Simulation summary

## low-density amorphous structure of InGaZnO$_{4}$ at 4.75 grams per cubic centimetre, O atom (bonded to 1 In and 2 Zn; 3.53 Å from the defect) at an O vacancy holding one H (charge -1; as H on metal; the missing O was bonded to 2 In and 1 Ga; nearest metals Ga at 1.9 Å, In at 2.0 Å, In at 3.1 Å, Zn at 3.1 Å and In at 3.8 Å)
r2SCAN results
remark: not checked against measurements; a learned potential made the glass; it may ionize in a larger cell; metals trap two of the electrons, and in HSE06 such forms are almost never as stable as charge +1; without the cell's charged background, about 0.2 eV higher per unit of positive charge; with the core hole its sign may differ
initial-state O 1s core-level binding energy shift relative to the O average in the defect-free film: -1.02 eV
defect-induced initial-state shift in the O 1s binding energy of the same atom: -0.43 eV